First-principles data

| crystal | symmetry | system | theory | D(E) averaged from about 0.4 eV below to about 0.4 eV above EF [states/eV per atom] |
|---|---|---|---|---|
| ScTiNi₂ | #123 | Pt_Ni defect, with 25% platinum | r²SCAN | 0.821 |